{"compound": "tetragonal CrTi₃ZrN₅", "space_group": "I4mm, #107", "method": "MACE-MPA-0 (machine-learned potential)", "average volume per atom [A^3/atom]": 10.1}
{"compound": "rhombohedral FeRuBi₂O₆", "space_group": "R3, #146", "method": "vdW-DF-C09", "remark": "not the ground state", "total magnetic moment per atom [Bohr magnetons per atom]": 0.39}
{"compound": "trigonal PtTa₄C₄Sn", "space_group": "P3m1, #156", "method": "GGA-PBEsol", "average volume per atom [A^3/atom]": 15.6}
{"compound": "MnZnO2", "space_group": "P3m1", "system": "+1.6% uniaxial strain along [1-100]", "method": "GGA-PBEsol", "remark": "not the ground state", "average volume per atom [A^3/atom]": 12.6}
{"compound": "tetragonal HfPbBa₂O₆", "space_group": "P4/mmm, #123", "method": "r²SCAN", "calculated direct gap E_g,dir [eV]": 2.154}
{"compound": "HfMo", "space_group": "P-6m2", "method": "MACE-MPA-0 (machine-learned potential)", "remark": "doubtful: it relaxed to a cell whose proportions differ from the given one's by over 8%", "ΔE_f [eV/atom]": 0.29}
{"compound": "monoclinic PtHfS₄", "space_group": "P2/m, #10", "method": "PET-OMat-S+D3(BJ) (machine-learned potential)", "ΔE_f [eV/atom]": -1.01}
{"compound": "monoclinic TiZrSiGe", "space_group": "Pm, #6", "method": "PET-OMAD-S (machine-learned potential)", "average volume per atom [A^3/atom]": 16.5}
{"compound": "fluorite-type platinum dialuminide", "space_group": "Fm3̄m, #225", "method": "LDA", "remark": "without LO-TO splitting", "highest phonon wavenumber at q = 0 (without LO–TO splitting) [cm-1]": 309}
{"compound": "trigonal NbMnP₂", "space_group": "P3̄m1, #164", "method": "PET-OMat-S (machine-learned potential)", "ΔE_f [eV/atom]": -0.72}
{"compound": "orthorhombic Zn₂MgSe₃", "space_group": "Immm, #71", "method": "PET-OMAD-S (machine-learned potential)", "remark": "without LO-TO splitting", "highest phonon wavenumber at q = 0 (without LO–TO splitting) [cm-1]": 239}
{"compound": "Ti3VO8", "space_group": "C222", "system": "-1% uniaxial strain along [100]", "method": "GGA-PBE", "maximum spin magnetic moment on a single atom [Bohr magnetons]": 0.838}
{"compound": "MoWS₃Se", "system": "ultrathin sheet", "method": "PBE0@PBE", "calculated direct gap E_g,dir [eV]": 2.865}
{"compound": "monoclinic ReNbGe₂Si₂", "space_group": "Cm, #8", "system": "+0.5% biaxial strain in the (001) plane", "method": "GGA-PBEsol", "a-axis lattice constant [angstrom]": 8.762, "lattice parameter b [angstrom]": 3.268, "cell parameter along the c axis [angstrom]": 6.547, "density ρ [g/cc]": 9.193, "⟨d_NN⟩ [angstrom]": 2.642, "shortest Ge–neighbor distance in the first coordination shell [angstrom]": 2.657}
{"compound": "t-hafnium(IV) oxide", "system": "-3.6% biaxial strain in the (100) plane", "method": "GGA-PBEsol", "cell parameter along the c axis [angstrom]": 4.946, "density ρ [g/cc]": 11.28, "strain perpendicular to the (100) plane [%]": 2.976, "lab value": "unstrained HfO2 (tetragonal, P42/nmc): density 10 g/cm³ (high-temperature form)"}
{"compound": "Pb2Ti2P3F3", "space_group": "Pmmm", "system": "-4.5% biaxial strain in the (001) plane, other dimensions held", "method": "GGA-PBEsol", "⟨d_NN⟩ [angstrom]": 2.270, "shortest Pb–neighbor distance in the first coordination shell [angstrom]": 2.817, "distance from lead to the furthest atom in its first coordination sphere [angstrom]": 3.017}